compound & space group & functional & wavenumber shift per unit pressure of the highest-lying mode [cm-1/GPa] & Grüneisen constant of the highest-frequency vibration & lowest Grüneisen parameter among modes from 50 cm-1 upward & elastic bulk modulus [GPa] \\
\hline
HgCd3Te4 & No. 121 & r2SCAN+rVV10 & 7.0 & 1.90 & 1.4 & 43 \\
MoRu7 & No. 187 & DFT-r2SCAN & 2.1 & 2.86 & 1.89 & 328 \\
wolframite-type GaTaO4 & P2/c & DFT-r2SCAN & 4.3 & 1.14 & -0.93 & 221 \\
Ba2CaSi4B2O14 & I-42m & DFT-r2SCAN & 5.3 & 0.44 & -2.6 & 93 \\